Calculated properties

Crystal	Case	Method	Magnetic moment within the P's atomic spheres (at 9.49 fs) [μB]	Magnetic moment within the P's atomic spheres (at 18.42 fs) [μB]	Magnetic moment within the P's atomic spheres (at 28.58 fs) [μB]	Magnetic moment within the P's atomic spheres (at 42.19 fs) [μB]	Magnetic moment within the P's atomic spheres (at 57.36 fs) [μB]	Magnetic moment within the P's atomic spheres (at 79.19 fs) [μB]
(110) face of InP with no adsorbed species	recoil ejection of P from the surface, initial kinetic energy 7.278 eV on the P atom 0.01 Å beneath the highest atom (P-In bonds to the surface: 3), velocity 25° from the outward normal at a random open azimuth, 1.47 nm² cell, 0 K, one trajectory	r2SCAN molecular dynamics	0.00	0.00	0.20	0.80	0.90	1.04